DFT results

compound; space group; theory; energy of formation [eV/atom]
tetragonal PtCu3Al4; P4/mmm, no. 123; r2SCAN; -0.4
monoclinic ZrGe2O6; Cm, no. 8; PBEsol; -2.3